First-principles data

Within PET-OMat-S (machine-learned potential), hcp Sc (P63/mmc) is found to have a frequency of the lowest Γ-point optical mode (negative values denote imaginary frequencies) of 126.2 1/cm. ZnAl (R-3m) (on the lattice of CdAl) was studied in optB88-vdW, where its frequency of the lowest Γ-point optical mode (negative values denote imaginary frequencies) equals 37.58 1/cm. Ga$_{3}$PAsBi (Imm2) was studied in LDA, where its frequency of the lowest Γ-point optical mode (negative values denote imaginary frequencies) equals 48.31 1/cm. PbSrHf$_{2}$O$_{6}$ (Fm$\bar{3}$m) was studied in PBEsol, where its frequency of the lowest Γ-point optical mode (negative values denote imaginary frequencies) equals -155.0 1/cm.